First-principles data

According to DD-r2SCAN, C_i in monoclinic HfO2 (space group #14) (total magnetization (μB): 1 for q = -1, 0 for q = -2, metastable minimum for q = -1) (remark: one charge is never the lowest (negative U); the host also self-traps holes; such values missed their lab check) has an emission width at 0 K (hole capture at charge -2) of 0.53 eV.